In3B2AlSb6 (P2), Sn substituting for Sb (next to 1 B), 1 in 12 by SevenNet-0 (machine-learned potential) => substitution energy E_sub 0.30 eV
rock-salt ZrC (Fm-3m), Bi substituting for Zr, 1 in 16 by DFT (PBEsol) => substitution energy E_sub 7.47 eV
InN, Ga-for-In substitution (GaIn), 1-in-18 replacement by revPBE+D3(BJ) (remark: doubtful: it includes the strain energy of another functional's geometry) => substitution energy E_sub -0.93 eV
BaTaO3 (Pm-3m), Sr substituting for Ba, 1 in 8 by PET-OMAD-S (machine-learned potential) => substitution energy E_sub 0.05 eV
GeSi4C5 (P3m1), Bi-for-Si substitution (BiSi) (site 2 of 4), 1-in-16 replacement by r²SCAN+rVV10+SOC => substitution energy E_sub 6.63 eV
TiPtSe4 (P-3m1), S substituting for Se (next to 3 Ti), 1 in 16 by PET-OMAD-S (machine-learned potential) (remark: doubtful: it includes the strain energy of another functional's geometry) => substitution energy E_sub -0.28 eV
AgAlTe2 (I-42d), In substituting for Al, 1 in 10 by optB88-vdW (remark: doubtful: it includes the strain energy of another functional's geometry) => substitution energy E_sub 0.57 eV
ZnGaInO4 (R3m), Sb-for-Zn substitution (SbZn), 1-in-4 replacement by DFT (PBE) (remark: doubtful) => substitution energy E_sub 2.50 eV
Ga4CdAs4Se (Cm), Ge-for-Ga substitution (GeGa) (site 2 of 4), 1-in-12 replacement by DFT-LDA (remark: doubtful: it includes the strain energy of another functional's geometry) => substitution energy E_sub 1.04 eV
Ge5SiN8 (R-3m), Al-for-Ge substitution (AlGe) (4-fold site), 1-in-10 replacement by PET-OMat-S (machine-learned potential) => substitution energy E_sub -1.37 eV
MoZrS4 (P-6m2), I-for-S substitution (IS) (next to 3 Zr), doped at 1 in 16, biaxially strained by -1.6% in the (0001) plane by r²SCAN+D3(BJ)-ATM => substitution energy E_sub 0.65 eV
MoHfN2 (P3m1), Na-for-Hf substitution (NaHf), 1-in-9 replacement by SevenNet-l3i5 (machine-learned potential) => substitution energy E_sub 1.16 eV
SnSiC2 (P3m1), Al-for-Sn substitution (AlSn) (site 1 of 3), 1-in-9 replacement by SevenNet-l3i5 (machine-learned potential) => substitution energy E_sub -1.48 eV
HfSnGe2 (R3m), In-for-Hf substitution (InHf), 1-in-7 replacement by DFT (PBE) => substitution energy E_sub -0.21 eV
1T-SnSe2 (P-3m1), Cl-for-Se substitution (ClSe), 1-in-18 replacement by r²SCAN+D3(BJ) (remark: doubtful) => substitution energy E_sub -0.78 eV
SrBa3H6N2Se12 (P-6), P-for-Se substitution (PSe) (2-fold site), 1-in-12 replacement by SCAN (remark: doubtful: it includes the strain energy of another functional's geometry) => substitution energy E_sub 0.60 eV
MoW2NbSe8 (P3m1), In-for-W substitution (InW) (site 2 of 2), 1-in-8 replacement by PBE+D3(BJ) => substitution energy E_sub 4.21 eV
rock-salt AlAs (Fm-3m), Hg-for-Al substitution (HgAl), 1-in-16 replacement by DFT (PBEsol) (remark: doubtful) => substitution energy E_sub 1.17 eV
thortveitite (Sc2Si2O7) (C2/m), Sb substituting for Si, 1 in 6 by PET-OMat-S+D3(BJ) (machine-learned potential) => substitution energy E_sub 6.73 eV
Ni4Pt4Ge3Si5 (Pm), Cu-for-Ni substitution (CuNi) (next to 4 Pt and 6 Si), 1-in-8 replacement by DFT (PBEsol) => substitution energy E_sub 1.20 eV
BaSrLiReO6 (F-43m), Mo substituting for Re, 1 in 4 by r²SCAN+rVV10 (remark: doubtful: it includes the strain energy of another functional's geometry) => substitution energy E_sub 0.20 eV
TaWSi2C4 (P3m1), P substituting for C (next to 3 Si and 1 Ta), 1 in 16 by r2SCAN meta-GGA => substitution energy E_sub -0.34 eV
3R graphite (C), substitutional O (OC), 1-in-32 replacement by rev-vdW-DF2 => substitution energy E_sub 2.70 eV
Sn2Si3C4Ge (Cm), B-for-C substitution (BC) (site 3 of 4), 1-in-12 replacement by DFT (PBEsol) => substitution energy E_sub -0.75 eV
AgTi2 (I4/mmm), Zn-for-Ag substitution (ZnAg), 1-in-9 replacement by DFT-LDA (remark: doubtful: it includes the strain energy of another functional's geometry) => substitution energy E_sub -0.19 eV
SnGe2Si3N8 (Pm), Al-for-Ge substitution (AlGe) (site 1 of 2), 1-in-4 replacement by DFT (PBEsol) => substitution energy E_sub -1.10 eV
Si4Ge3C (P-43m), P-for-Ge substitution (PGe), 1-in-12 replacement by DFT (PBE) => substitution energy E_sub -0.37 eV
WMo2S5Se (P3m1), Al-for-W substitution (AlW), 1-in-4 replacement by PET-OMat-S (machine-learned potential) (remark: doubtful: it includes the strain energy of another functional's geometry) => substitution energy E_sub 2.33 eV
MoNbS2Se2 (P3m1), W-for-Mo substitution (WMo), 1-in-4 replacement by SCAN (remark: doubtful: it includes the strain energy of another functional's geometry) => substitution energy E_sub 0.41 eV
AlLaSi (I41md), Zn-for-Si substitution (ZnSi), 1-in-10 replacement by MACE-MPA-0 (machine-learned potential) => substitution energy E_sub 0.62 eV
eta2-CuAl, Si-for-Al substitution (SiAl) (next to 5 Al and 6 Cu), 1-in-15 replacement by PET-OMat-S (machine-learned potential) => substitution energy E_sub 0.68 eV
MoW3S3Se5 (P3m1), Sb-for-Se substitution (SbSe) (site 4 of 5), 1-in-15 replacement by MACE-MPA-0+D3(BJ) (machine-learned potential) => substitution energy E_sub 1.69 eV